Relaxed structures from a DFT study of the 180° domain wall on (10-10) in wurtzite Al0.667Ca0.167Hf0.167N

They can include metastable forms and reference structures, such as a clean host or a free molecule. Learned potentials proposed many of the starting structures, and made any amorphous part.

The alloy with the wall at one place (Al72Ca18Hf18N108), relaxed in r2SCAN+rVV10:
216
Lattice="10.156 0 0 0 9.9407 0 -0.1314 1.6327 25.7858" pbc="T T T"
N 8.062 5.494 0.848
N 7.798 9.201 0.791
N 2.766 2.653 0.927
Ca 0.003 8.93 0.935
N 2.603 8.914 0.939
N 7.93 2.547 0.969
Al 9.92 2.523 0.979
Al 4.654 2.578 0.982
Al 9.955 5.67 1.067
Al 4.653 5.8 1.117
Al 4.563 8.945 1.051
N 2.793 5.753 1.23
Hf 7.176 0.808 1.769
N 0.385 1.018 1.814
Al 7.272 4.131 1.827
Hf 2.343 0.841 1.863
N 5.038 0.799 1.867
N 0.293 4.077 1.915
N 5.364 4.109 1.907
Al 2.201 4.174 1.943
Ca 7.384 7.329 1.971
N 5.075 7.427 2.01
Al 2.192 7.233 2.12
N 0.285 7.079 2.212
N 7.821 4.331 3.645
N 2.859 4.206 3.665
Al 9.764 4.176 3.734
N 7.405 0.59 3.849
Al 4.715 4.146 3.801
Al 4.655 7.227 3.829
N 2.778 0.472 3.85
Ca 9.85 0.453 3.86
Hf 4.857 0.711 3.965
Al 9.897 7.167 4.036
N 2.777 7.29 3.961
N 8.021 7.318 4.149
N 9.746 2.545 4.649
Hf 7.644 2.549 4.731
N 5.368 8.753 4.715
Ca 2.087 2.485 4.839
N 5.176 2.564 4.824
Al 2.24 5.591 4.753
N 5.344 5.701 4.754
Al 7.234 5.757 4.795
Al 7.256 8.821 4.807
N 0.29 5.563 4.87
Al 2.221 8.862 4.855
N 0.392 8.598 5.1
N 2.953 5.318 6.47
N 7.757 5.529 6.619
N 7.721 8.866 6.646
N 2.929 9.129 6.578
Al 4.627 2.461 6.729
Al 4.777 5.534 6.668
Al 9.658 5.607 6.66
Hf 4.891 8.815 6.693
N 7.754 2.523 6.751
Al 9.704 8.78 6.756
Ca 10.029 2.401 6.973
N 2.728 2.277 7.058
N 5.396 0.777 7.259
Ca 1.95 7.182 7.386
Al 2.178 0.539 7.624
Hf 7.394 0.74 7.565
Al 2.221 4.055 7.62
Al 7.192 4.056 7.627
N 5.299 3.973 7.663
N 0.357 4.411 7.681
N 5.379 7.081 7.702
Al 7.625 7.153 7.657
N 0.237 10.201 7.715
N 9.66 7.209 7.756
N 2.189 4.017 9.477
N 7.405 3.993 9.526
Al 0.304 4.132 9.513
N 1.912 7.556 9.533
N 2.364 10.451 9.547
Ca 4.991 10.535 9.516
N 7.359 0.771 9.588
Al 5.463 4.027 9.605
Al 5.472 7.147 9.607
N 7.408 7.226 9.607
Al 0.128 7.269 9.611
Al 0.352 10.498 9.555
N 9.88 2.324 9.996
Al 8.005 2.401 10.336
Hf 2.79 2.387 10.383
Al 7.906 5.55 10.489
N 5.137 5.595 10.499
Ca 2.861 5.831 10.498
Al 2.737 8.82 10.493
Hf 7.814 9.001 10.543
N 4.828 2.553 10.566
N 9.815 5.631 10.583
N 4.694 8.589 10.617
N 9.832 9.023 10.647
N 2.208 2.194 12.259
Ca -0.011 2.329 12.329
N 7.546 2.329 12.308
Al 5.53 2.425 12.316
Al 5.426 5.53 12.335
N 7.369 5.538 12.339
N 2.198 8.889 12.382
Al 5.244 8.881 12.402
Al 0.282 5.688 12.467
N 2.084 5.856 12.543
Al 0.27 8.917 12.495
N 7.169 9.067 12.51
N 5.078 3.951 13.19
Hf 7.766 7.242 13.336
Al 2.78 7.285 13.341
N 4.846 7.254 13.312
Hf 2.773 10.624 13.342
N 4.87 10.657 13.282
Al 7.949 4.011 13.386
N 9.774 7.344 13.36
Al 7.879 10.678 13.359
Ca 2.767 4.006 13.464
N 9.842 4.235 13.504
N 9.719 10.322 13.546
N 2.021 7.347 15.058
Al 5.291 7.263 15.163
Al 0.2 7.36 15.22
Al 5.352 10.674 15.188
N 2.039 10.901 15.219
N 7.259 10.857 15.175
Al 0.14 4.001 15.325
N 7.646 4.01 15.251
N 7.288 7.148 15.319
Al 0.19 10.661 15.287
Ca 5.351 3.929 15.386
N 2.041 3.879 15.646
N 5.143 8.968 15.939
N 4.45 5.896 15.996
Hf 7.718 9.044 16.126
N 9.791 2.273 16.246
Al 7.932 2.439 16.186
Al 8.026 5.564 16.227
N 9.97 5.773 16.233
Ca 2.716 9.053 16.226
Hf 2.501 5.734 16.26
N 9.852 9.012 16.319
Al 2.692 2.297 16.387
N 4.572 1.917 16.453
N 7.348 5.5 17.898
Al 0.264 2.424 18.049
N 7.179 2.446 18.026
Hf 5.084 9.23 18.04
Al 0.227 5.691 18.125
Ca 5.118 5.673 18.131
N 7.169 9.225 18.066
Al 5.213 2.333 18.195
N 2.14 2.35 18.238
Al 0.329 9.038 18.206
N 2.208 5.711 18.384
N 2.2 9.13 18.458
N 9.729 4.019 18.712
Al 7.857 4.078 18.882
N 10.032 7.369 19.034
N 4.566 7.64 18.986
Ca 7.732 7.278 19.126
N 9.863 10.716 19.143
Hf 7.82 10.794 19.127
N 4.646 3.75 19.179
Al 2.787 3.946 19.19
Al 2.696 7.443 19.238
Al 2.7 10.78 19.255
N 4.686 10.816 19.319
Ca 0.146 4.042 20.89
Al 5.206 4.022 20.94
N 7.329 4.187 20.855
N 2.368 3.956 21.01
Hf 0.166 7.44 21.079
N 2.275 7.441 21.146
Ca 5.24 7.484 21.094
N 7.149 10.642 21.088
Al 0.278 10.791 21.081
N 2.174 10.831 21.074
Al 5.198 10.785 21.128
N 7.591 7.461 21.396
N 4.64 5.515 21.759
Al 2.815 5.563 21.91
Al 2.837 2.467 22.024
Hf 7.648 2.491 22.046
Al 7.908 5.746 22.015
Al 7.928 9.136 22.04
Al 2.723 9.215 21.987
N 9.829 9.24 21.972
N 9.646 2.256 22.073
N 4.876 2.442 22.105
N 9.795 5.816 22.143
N 4.568 9.368 22.105
N 2.195 5.46 23.704
N 2.126 9.37 23.727
N 7.475 5.573 23.839
Al 0.285 9.24 23.791
N 7.362 9.294 23.849
Al 0.257 2.44 23.855
N 2.171 2.45 23.871
Al 0.326 5.618 23.861
Ca 5.171 5.696 23.891
Al 5.262 2.47 24.047
Hf 5.283 9.241 24.001
N 7.192 2.51 24.069
N 9.798 10.783 24.54
Hf 7.929 7.373 24.676
Al 2.75 4.039 24.758
Al 7.943 4.094 24.839
N 9.856 4.057 24.808
Ca 2.482 7.435 24.805
N -0.103 7.464 24.779
Al 2.667 10.788 24.755
Al 7.967 10.849 24.762
N 4.622 3.873 24.978
N 4.597 10.878 24.974
N 4.962 7.626 25.083

The alloy with the wall at one place (Al72Ca18Hf18N108), relaxed in r2SCAN+rVV10:
216
Lattice="10.156 0 0 0 9.9407 0 -0.1314 1.6327 25.7858" pbc="T T T"
N 7.794 9.182 0.787
N 2.763 2.65 0.933
N 8.058 5.487 0.858
Ca 0 8.902 0.926
N 2.599 8.89 0.926
N 7.924 2.541 0.971
Al 9.916 2.516 0.978
Al 4.649 2.574 0.985
Al 4.558 8.93 1.05
Al 9.951 5.66 1.076
Al 4.649 5.798 1.134
N 2.79 5.748 1.238
Hf 2.337 0.819 1.838
N 5.034 0.786 1.849
Hf 7.167 0.793 1.756
N 0.378 0.999 1.79
Al 7.264 4.123 1.834
N 0.29 4.068 1.92
N 5.358 4.102 1.917
Al 2.199 4.171 1.95
Ca 7.381 7.32 1.991
N 5.071 7.427 2.035
Al 2.184 7.221 2.133
N 0.274 7.063 2.23
N 2.857 4.215 3.674
Al 9.744 4.168 3.732
N 7.805 4.322 3.656
N 2.775 0.433 3.813
Ca 9.81 0.426 3.822
N 7.371 0.561 3.841
Al 4.708 4.136 3.812
Hf 4.849 0.683 3.943
Al 4.644 7.224 3.854
N 2.765 7.281 3.967
Al 9.879 7.15 4.056
N 8.002 7.307 4.171
N 9.718 2.519 4.595
Hf 7.616 2.527 4.722
Ca 2.075 2.444 4.754
N 5.15 2.526 4.825
Al 2.224 5.593 4.769
N 5.35 5.69 4.768
Al 7.246 5.741 4.825
N 5.338 8.752 4.771
Al 7.229 8.803 4.841
N 0.275 5.532 4.9
Al 2.188 8.848 4.852
N 0.356 8.606 5.074
N 2.935 5.357 6.479
Al 4.769 5.535 6.648
N 2.86 9.157 6.574
Al 4.593 2.434 6.731
N 7.75 2.513 6.74
N 7.792 5.528 6.662
Al 9.717 5.625 6.73
N 7.695 8.838 6.683
Al 9.684 8.764 6.741
Hf 4.83 8.851 6.742
Ca 10.053 2.476 6.859
N 2.629 2.267 6.974
N 5.383 0.782 7.375
Ca 2.039 7.199 7.528
Al 2.031 0.558 7.596
Hf 7.415 0.739 7.599
N 5.309 3.976 7.622
Al 2.252 4.054 7.625
Al 7.176 4.04 7.662
N 5.409 7.09 7.717
Al 7.403 7.129 7.654
N 9.86 7.226 7.733
N 0.066 10.284 7.669
N 0.401 4.415 7.846
N 2.954 3.938 9.33
Al 9.949 0.613 9.508
Al 4.784 4.028 9.491
N 7.776 4.003 9.483
Al 9.712 4.132 9.504
N 2.971 7.608 9.513
N 2.293 10.44 9.464
Ca 4.612 10.512 9.544
N 7.835 0.804 9.606
Al 4.768 7.225 9.589
N 7.747 7.169 9.575
Al 9.649 7.176 9.596
N 0.119 2.4 10.121
Hf 2.151 2.356 10.251
N 5.313 2.503 10.443
Al 7.173 2.448 10.469
Al 7.202 5.543 10.461
N 5.291 5.62 10.469
Ca 2.227 5.721 10.452
Al 2.069 8.866 10.451
Hf 7.4 8.951 10.536
N 10.077 5.639 10.582
N 0.026 8.881 10.555
N 5.436 8.715 10.671
N 2.842 2.206 12.156
Al 4.803 2.41 12.234
N 7.477 2.343 12.339
N 7.753 5.455 12.305
Al 4.741 5.688 12.35
N 2.737 8.832 12.307
Ca 9.753 2.39 12.417
Al 9.725 5.553 12.422
Al 4.687 8.82 12.392
Al 9.776 8.984 12.45
N 2.948 5.934 12.507
N 7.85 9.158 12.55
N 5.179 4.007 13.147
Al 2.083 7.288 13.238
Al 7.097 3.941 13.276
Hf 7.517 7.216 13.311
N 5.426 7.318 13.286
N 9.943 7.298 13.283
Hf 2.351 10.587 13.33
N 5.083 10.599 13.278
Al 7.053 10.751 13.252
N 0.299 10.381 13.433
Ca 2.495 4.035 13.459
N 0.186 4.236 13.518
N 1.916 7.322 15.049
N 7.504 4.021 15.151
Al 0.102 7.325 15.218
Al 5.378 7.308 15.179
Al 5.297 10.684 15.236
N 7.242 10.872 15.152
Al 0.26 4.009 15.335
Al 0.306 10.683 15.319
N 2.176 10.897 15.345
Ca 5.164 3.966 15.428
N 7.407 7.18 15.353
N 2.193 3.892 15.735
N 4.465 6.012 16.017
N 5.167 8.981 15.959
Al 7.917 2.473 16.1
Hf 7.73 9.097 16.117
N 9.809 2.313 16.204
Al 8.006 5.518 16.187
N 9.955 5.722 16.235
Ca 2.767 8.959 16.21
Hf 2.522 5.779 16.273
N 9.855 9.056 16.276
N 4.629 1.933 16.516
Al 2.768 2.289 16.477
N 7.351 5.476 17.874
Al 0.272 2.436 18.047
N 7.222 2.446 18.019
Al 0.231 5.69 18.121
Ca 5.131 5.695 18.15
N 7.184 9.242 18.068
Hf 5.101 9.254 18.06
Al 5.268 2.349 18.232
Al 0.348 9.055 18.187
N 2.144 2.363 18.279
N 2.22 5.731 18.39
N 2.22 9.139 18.443
N 9.746 4.024 18.724
Al 7.874 4.075 18.877
N 10.04 7.384 19.004
N 4.58 7.661 19.003
Ca 7.743 7.273 19.084
N 9.886 10.722 19.129
Hf 7.843 10.801 19.131
N 4.661 3.768 19.187
Al 2.8 3.958 19.201
Al 2.708 7.458 19.247
Al 2.712 10.786 19.266
N 4.701 10.834 19.341
Ca 0.162 4.047 20.898
N 7.336 4.193 20.856
N 2.384 3.967 21.021
Al 5.214 4.035 20.952
Hf 0.155 7.446 21.062
N 2.269 7.449 21.145
Ca 5.27 7.494 21.1
N 7.159 10.65 21.094
Al 0.291 10.796 21.08
N 2.184 10.832 21.081
Al 5.209 10.79 21.144
N 7.622 7.465 21.361
N 4.649 5.532 21.767
Al 2.821 5.579 21.916
Al 2.845 2.473 22.03
Hf 7.657 2.497 22.048
Al 7.917 5.753 22.008
Al 7.937 9.138 22.032
Al 2.728 9.212 21.989
N 9.836 9.244 21.966
N 9.654 2.258 22.071
N 4.881 2.449 22.114
N 9.803 5.825 22.142
N 4.574 9.368 22.113
N 2.199 5.469 23.71
N 2.127 9.367 23.724
N 7.477 5.583 23.834
Al 0.287 9.241 23.786
N 7.366 9.287 23.841
Al 0.259 2.442 23.857
N 2.173 2.452 23.876
Al 0.328 5.624 23.861
Ca 5.17 5.704 23.902
Hf 5.287 9.24 24.008
Al 5.265 2.473 24.051
N 7.195 2.511 24.073
N 9.797 10.783 24.534
Hf 7.93 7.375 24.687
Al 2.751 4.043 24.761
Al 7.942 4.1 24.838
N 9.854 4.062 24.805
Ca 2.481 7.441 24.816
N -0.104 7.467 24.787
Al 2.668 10.784 24.75
Al 7.967 10.845 24.758
N 4.622 3.877 24.981
N 4.598 10.878 24.974
N 4.963 7.632 25.101

The alloy with the wall at one place (Al72Ca18Hf18N108), relaxed in r2SCAN+rVV10:
216
Lattice="10.156 0 0 0 9.9407 0 -0.1314 1.6327 25.7858" pbc="T T T"
N 7.791 9.181 0.793
N 2.763 2.65 0.93
N 8.055 5.488 0.871
N 2.598 8.887 0.927
Ca 10.149 8.903 0.935
N 7.922 2.539 0.976
Al 9.912 2.514 0.98
Al 4.649 2.571 0.977
Al 4.559 8.927 1.044
Al 9.949 5.659 1.078
Al 4.649 5.796 1.129
N 2.791 5.747 1.236
Hf 2.338 0.819 1.834
N 5.036 0.785 1.845
Hf 7.168 0.794 1.761
N 0.38 1 1.794
Al 7.264 4.121 1.84
N 0.291 4.066 1.923
N 5.358 4.098 1.916
Al 2.201 4.171 1.949
Ca 7.38 7.321 1.996
N 5.072 7.425 2.03
Al 2.188 7.223 2.127
N 0.279 7.061 2.231
N 2.863 4.221 3.673
Al 9.75 4.174 3.736
N 7.81 4.325 3.663
N 2.781 0.443 3.809
Ca 9.817 0.438 3.829
N 7.38 0.57 3.845
Al 4.715 4.141 3.809
Al 4.652 7.23 3.85
Hf 4.853 0.69 3.939
N 2.772 7.289 3.963
Al 9.888 7.156 4.056
N 8.012 7.316 4.174
N 9.727 2.528 4.606
Hf 7.624 2.532 4.731
Ca 2.083 2.45 4.754
N 5.158 2.533 4.825
Al 2.232 5.603 4.764
N 5.362 5.697 4.762
Al 7.259 5.749 4.828
N 5.35 8.76 4.764
Al 7.242 8.814 4.84
Al 2.197 8.858 4.845
N 0.284 5.54 4.903
N 0.367 8.614 5.073
N 2.948 5.376 6.471
Al 4.782 5.548 6.638
N 2.876 9.182 6.562
Al 4.611 2.446 6.73
N 7.812 5.549 6.669
Al 9.738 5.648 6.738
Al 9.703 8.777 6.742
Hf 4.845 8.87 6.734
N 7.714 8.851 6.682
N 7.764 2.525 6.753
Ca 10.064 2.5 6.87
N 2.642 2.287 6.976
N 5.404 0.795 7.375
Ca 2.076 7.226 7.522
Al 2.043 0.576 7.588
Hf 7.438 0.749 7.612
N 5.329 3.993 7.608
Al 2.266 4.079 7.616
Al 7.402 7.149 7.649
Al 7.195 4.059 7.668
N 5.421 7.107 7.702
N 9.907 7.248 7.74
N 0.077 10.302 7.669
N 0.415 4.441 7.863
N 2.979 3.981 9.311
Al 9.989 0.635 9.513
Al 4.806 4.048 9.472
N 7.786 4.025 9.498
Al 9.721 4.159 9.521
N 3.015 7.66 9.507
N 2.293 10.462 9.456
Ca 4.625 10.496 9.536
N 7.876 0.82 9.618
Al 4.803 7.25 9.579
N 7.769 7.197 9.557
Al 9.666 7.195 9.595
N 0.152 2.429 10.116
Hf 2.185 2.391 10.221
N 5.32 2.503 10.409
N 5.305 5.641 10.444
Ca 2.214 5.763 10.4
Al 7.182 2.457 10.471
Al 7.217 5.58 10.466
Al 2.085 8.894 10.452
N 10.069 5.67 10.608
N 0.044 8.903 10.599
Hf 7.478 8.966 10.562
N 5.508 8.729 10.662
N 2.842 2.26 12.138
Al 4.829 2.438 12.206
N 7.515 2.34 12.338
N 7.754 5.563 12.326
Al 4.687 5.65 12.297
N 2.767 8.878 12.279
Al 4.695 8.885 12.339
Ca 9.767 2.35 12.384
Al 9.719 5.643 12.456
N 2.887 5.866 12.463
Al 9.865 8.941 12.543
N 7.92 9.109 12.606
N 5.275 4.03 13.052
N 5.166 10.629 13.248
Al 7.161 3.959 13.273
Hf 7.279 7.25 13.338
Al 2.151 7.287 13.268
N 5.277 7.341 13.25
Hf 2.378 10.632 13.302
Al 7.108 10.756 13.304
N 0.124 7.311 13.399
Ca 2.236 4.045 13.461
N -0.05 4.227 13.544
N 0.362 10.386 13.572
N 2.754 7.338 15.026
Al 4.631 7.344 15.048
N 7.819 10.83 15.109
N 2.909 1.086 15.229
N 7.636 3.972 15.242
Al 4.743 10.686 15.179
Ca 4.832 3.86 15.251
Al 9.649 4.069 15.311
N 7.863 7.147 15.292
Al 9.767 7.269 15.302
Al 9.718 10.697 15.272
N 2.643 3.985 15.692
N 5.24 8.985 15.835
N 5.222 5.918 15.962
Hf 7.387 9.032 16.076
Ca 2.079 9.142 16.087
N 0.119 2.329 16.182
Al 7.22 2.366 16.215
Al 7.063 5.601 16.159
N 0.182 5.729 16.235
Al 2.099 2.398 16.319
Hf 2.3 5.763 16.306
N 9.848 9.019 16.322
N 5.405 1.95 16.411
N 7.311 5.463 17.948
Hf 4.893 9.187 17.976
N 7.018 9.205 18.047
Al 0.205 2.404 18.115
Al 0.199 5.669 18.15
N 2.106 2.34 18.246
Al 5.312 2.308 18.241
N 7.304 2.425 18.196
Ca 5.022 5.62 18.171
Al 0.275 9.02 18.224
N 2.245 5.685 18.42
N 2.203 9.114 18.385
N 9.738 4.022 18.756
Al 7.878 4.08 18.933
N 10.016 7.35 19.027
N 4.52 7.606 18.992
Ca 7.696 7.276 19.068
N 4.646 3.68 19.215
Al 2.789 3.9 19.198
Al 2.665 7.426 19.244
Hf 7.795 10.688 19.151
N 9.852 10.671 19.158
Al 2.672 10.774 19.235
N 4.653 10.777 19.285
Ca 0.149 4.032 20.93
N 7.325 4.185 20.903
N 2.365 3.936 21.021
Al 5.203 4.005 20.962
Hf 0.114 7.424 21.084
N 2.232 7.433 21.142
Ca 5.26 7.473 21.068
N 7.118 10.611 21.106
Al 0.268 10.77 21.096
N 2.162 10.807 21.063
Al 5.17 10.759 21.112
N 7.614 7.448 21.364
N 4.63 5.514 21.754
Al 2.803 5.557 21.906
Al 2.83 2.446 22.027
Hf 7.636 2.467 22.045
Al 7.895 5.734 22.023
Al 7.913 9.117 22.047
Al 2.705 9.186 21.98
N 9.813 9.227 21.986
N 9.635 2.233 22.08
N 4.862 2.414 22.109
N 4.55 9.338 22.094
N 9.781 5.806 22.165
N 2.188 5.455 23.706
N 2.116 9.354 23.722
Al 0.275 9.225 23.798
Al 0.245 2.426 23.862
N 2.16 2.436 23.876
Al 0.318 5.613 23.874
N 7.457 5.579 23.853
Ca 5.153 5.695 23.89
N 7.347 9.276 23.853
Al 5.254 2.456 24.046
Hf 5.268 9.225 23.991
N 7.185 2.501 24.072
N 9.786 10.768 24.545
Hf 7.914 7.367 24.7
Al 2.659 10.771 24.75
Al 2.743 4.03 24.755
N 9.844 4.049 24.81
Al 7.931 4.09 24.84
Ca 2.475 7.427 24.814
N -0.113 7.456 24.797
Al 7.955 10.835 24.764
N 4.614 3.864 24.973
N 4.59 10.862 24.968
N 4.957 7.621 25.096
